| formula | case | method | remark | result |
|---|---|---|---|---|
| the gas-phase oxygen transfer PtCl2(CO)2 + N2O → PtOCl2(CO)2 + N2 | - | PW6B95-D3(BJ) on a saddle from the learned potential OrbMol-v2 | not checked against measurements; DFT didn't confirm this saddle; strong spin-orbit coupling is left out; a far lower saddle may exist | Eel(TS) − ΣE_el(isolated reactants) for the singlet path 260.2 kJ/mol |
| gas-phase protolysis Co(EtCp)2 + HCl → Co(EtCp)Cl + EtCpH | EtCpH: 1-ethylcyclopentadiene | PW6B95-D3(BJ) on a saddle from the learned potential OrbMol-v2 | not checked against measurements; DFT didn't confirm this saddle | transition-state electronic energy relative to the separated reactants (doublet path, step 1 of 2) 58.7 kJ/mol |
| the gas-phase ligand exchange Ir(acac)(CO)2 + Zn(C2H5)2 → Ir(C2H5)(CO)2 + Zn(C2H5)(acac) | acac: acetylacetonate | ωB97M-V on a saddle from the learned potential OrbMol-v2 | not checked against measurements; DFT didn't confirm this saddle | Eel(TS) − ΣE_el(isolated reactants) for the singlet path -22.5 kJ/mol |
| gas-phase ligand exchange Ti(N(CH3)2)2Cl2 + AlH3 → TiH(N(CH3)2)2Cl + AlH2Cl | - | r²SCAN-D4 on a saddle from the learned potential OrbMol-v2 | not checked against measurements; DFT didn't confirm this saddle | saddle-point electronic energy relative to the reactant asymptote on the singlet PES (step 1 of 2) -72.0 kJ/mol |
| the gas-phase ligand exchange WOCl4 + Ga(CH3)3 → WO(CH3)Cl3 + Ga(CH3)2Cl | - | ωB97M-V on a saddle from the learned potential OrbMol-v2 | not checked against measurements; DFT didn't confirm this saddle | saddle-point electronic energy relative to the reactant asymptote on the singlet PES (step 1 of 2) -19.8 kJ/mol |
| homogeneous gas-phase protolytic reaction between WCl3I3 and HI producing WCl2I4 and HCl | - | PW6B95-D3(BJ) on a saddle from the learned potential OrbMol-v2 | not checked against measurements; DFT didn't confirm this saddle | Eel(TS) − ΣE_el(isolated reactants) for the singlet path 82.4 kJ/mol |
| gas-phase ligand exchange Pt(CH3)3Cp + Zn(C2H5)2 → Pt(C2H5)(CH3)2Cp + Zn(C2H5)(CH3) | - | r²SCAN-D4 on a saddle from the learned potential OrbMol-v2 | not checked against measurements; DFT didn't confirm this saddle | saddle-point electronic energy relative to the reactant asymptote on the singlet PES (step 1 of 2) 137.5 kJ/mol |
| gas-phase reaction of Cu(dmap)2 with atomic hydrogen to give Cu(CH3N(CH3)CH2CH(CH2)O)(dmap) and H2 | dmap: 1-dimethylamino-2-propoxide | PBE0-D3(BJ) on a saddle from the learned potential OrbMol-v2 | not checked against measurements; DFT didn't confirm this saddle | Eel(TS) − ΣE_el(isolated reactants) for the singlet path 152.7 kJ/mol |
| the gas-phase oxygen transfer Rh(hfac)(CO)2 + N2O → RhO(hfac)(CO)2 + N2 | hfac: hexafluoroacetylacetonate | PBE0-D3(BJ) on a saddle from the learned potential OrbMol-v2 | not checked against measurements; DFT didn't confirm this saddle; a far lower saddle may exist | Eel(TS) − ΣE_el(isolated reactants) for the singlet path 215.4 kJ/mol |
| vapor-phase conversion of Pt(CH3)2(CO)2 into Pt(CH3)2Cl2(CO)2 via Cl2 oxidative addition | - | ωB97M-V on a saddle from the learned potential OrbMol-v2 | not checked against measurements; DFT didn't confirm this saddle | Eel(TS) − ΣE_el(isolated reactants) for the singlet path 128.6 kJ/mol |
| gas-phase reaction Si(CH3)2(N(CH3)2)2 + Si(OH)3(Si(OH)3) → Si(CH3)2(N(CH3)2)(Si(OH)3) + Si(OH)3(N(CH3)2) | second reactant: a molecular model of an oxygen vacancy, which is an Si-Si bond; surface modeled: silica | PBE0-D3(BJ) on a saddle from the learned potential OrbMol-v2 | not checked against measurements; DFT didn't confirm this saddle | Eel(TS) − ΣE_el(isolated reactants) for the singlet path 124.0 kJ/mol |
| vapor-phase conversion of Mo(CH2CHCHCH2)2 into MoH(CH2CHCHCH2)2Cl via HCl oxidative addition | - | PW6B95-D3(BJ) on a saddle from the learned potential OrbMol-v2 | not checked against measurements; DFT didn't confirm this saddle | transition-state electronic energy relative to the separated reactants, triplet path 0.3 kJ/mol |